First-principles data

## La3LuAl4O12 (Im-3m, cubic)
AM05 results
effective mass of electrons: 0.51 m0

## MnCoGa2 (I4/mmm)
PBEsol results
electronic density of states near the Fermi level (within about 0.4 eV): 0.679 states/eV per atom
highest spin moment of any atom: 2.607 μ_B

## hP12-tungsten diboride (P6_3/mmc, hexagonal), substitutional fluorine on the boron site (site 3 of 3), 1-in-32 replacement
PBEsol results
electronic density of states near the Fermi level (within about 0.4 eV): 0.260 states/eV per atom

## YAsTe (P4/nmm)
HISS results
electronic density of states near the Fermi level (within about 0.4 eV): 0.246 states/eV per atom

## Pd2AuAg2In2 (C2/m, monoclinic)
MACE-MPA-0 (machine-learned potential) results
formation enthalpy: -0.23 eV per atom

## BaAl2S4, (100) film, about 8 Å thick (on the ordered crystal's own axes), with Te for the outermost S
r2SCAN results
valence band maximum below the vacuum level: 6.06 eV

## Rb2LaBiSe4 (P2/m), neutral Bi-on-La antisite, 32-atom cell, from the pure elements
PBEsol results
formation energy E_f: 3.99 eV

## (110) Zr4VN4 surface (I4/m, tetragonal), 9.8 Å thick film
PBEsol results
surface energy per unit area: 2.84 J m-2

## InSbS3 (C2/m, monoclinic)
r2SCAN+D3(BJ)-ATM results
formation enthalpy: -0.52 eV per atom

## Mn2FeGa, thin film exposing the (110) face, with a thickness of about 8 Å
PBEsol results
remark: doubtful
electronic density of states near the Fermi level (within about 0.2 eV): 0.961 states/eV per atom
spin polarisation in the vicinity of the Fermi level: 29.61 %
highest spin moment of any atom: 3.082 μ_B

## (010) PbSnSTe surface (Cm, monoclinic), 10.7 Å thick film
PBEsol results
surface energy per unit area: 0.38 J m-2

## YCuO3 (Pnma), neutral O vacancy (next to 1 Cu), 40-atom cell
r2SCAN+D3(BJ) results
calculated HOMO-LUMO energy gap ΔEHL: 0.031 eV

## copper(II) bromide (C2/m, monoclinic), ultrathin sheet, thickness 1 layer
rev-vdW-DF2 results
work function Φ: 6.13 eV

## (010) calcium peroxide surface (C2/c, monoclinic), 7.1 Å thick film
WC results
valence band maximum below the vacuum level: 3.98 eV

## SnGe5 (Cm), In substituting for Sn, 1 in 6
r2SCAN results
remark: doubtful
substitution energy E_sub: 0.07 eV

## (001) NbRuP surface (Pnma, orthorhombic), 14.3 Å thick film
BEEF-vdW results
electronic density of states near the Fermi level (within about 0.2 eV): 0.608 states/eV per atom

## Mg4LaY (F-43m, cubic), substitutional indium on the magnesium site, 1-in-32 replacement
PBEsol results
electronic density of states near the Fermi level (within about 0.4 eV): 1.038 states/eV per atom

## InGa3N2As2 (Cm), (010) surface, 9.0 Å film
HSE03 results
remark: doubtful: it includes the strain energy of another functional's geometry
surface energy per unit area: -0.26 J m-2

## Sn3PtS6Se2 (P3m1, trigonal), substitutional arsenic on the selenium site (next to 3 Pt), 1-in-6 replacement
PET-OMat-S+D3(BJ) (machine-learned potential) results
substitution energy E_sub: 0.68 eV

## RhSn4 (C2/m, monoclinic)
r2SCAN results
cell parameter a: 8.943 Å
cell parameter along the b axis: 8.943 Å
c lattice constant: 5.822 Å

## TaSn3S4Se4 (P2/m, monoclinic), substitutional bromine on the selenium site (next to 3 Sn), 1-in-8 replacement
SevenNet-l3i5 (machine-learned potential) results
remark: doubtful: it includes the strain energy of another functional's geometry
substitution energy E_sub: -0.54 eV

## Au15AgIn4 (P4/mmm, tetragonal), substitutional aluminum on the indium site (site 2 of 2), 1-in-8 replacement
PBEsol results
substitution energy E_sub: -0.37 eV

## CaRhCoP2 (I-4m2, tetragonal), neutral cobalt antisite on the rhodium site, 25-atom host supercell, chemical potentials taken from the elemental phases
WC results
remark: doubtful: it includes the strain energy of another functional's geometry
formation energy E_f: 0.15 eV

## Ni7B3 (P6_3mc, hexagonal), neutral missing nickel atom (site 1 of 3), 40-site supercell, μ_B at the B-rich limit
r2SCAN-L results
remark: doubtful: it includes the strain energy of another functional's geometry
formation energy E_f: 1.18 eV

## (111) Hf3Si surface (Pm-3m, cubic), 12.2 Å thick film
PBEsol results
work function Φ: 4.20 eV

## ZnPS3, neutral P vacancy in a sheet, 30-atom cell
HISS results
remark: doubtful
E_vac − E_CBM: 4.62 eV

## ζ-V4C3
PBEsol results
formation enthalpy: -0.57 eV per atom

## (010) MgHgS2 surface (Cm, monoclinic), 8.2 Å thick film
sX-LDA results
calculated E_gap: 2.44 eV

## Cu2ZnI4 (I-42m, tetragonal)
r2SCAN+D3(BJ)-ATM results
effective mass of electrons: 0.27 m0

## (10-10) hexagonal cadmium telluride surface, 15.8 Å thick film
r2SCAN results
E_vac − E_CBM: 3.99 eV
expt.: CdTe (F-43m): electron affinity = 4.2 eV

## YSc2InN (P4/mmm, tetragonal), neutral yttrium antisite on the scandium site, 30-atom host supercell, chemical potentials taken from the elemental phases
r2SCAN+SOC results
formation energy E_f: 0.26 eV

## MgCd2HgSeTe3 (P1, triclinic)
PET-MAD-S 1.6+D3(BJ) (machine-learned potential) results
volume: 32.7 Å³/atom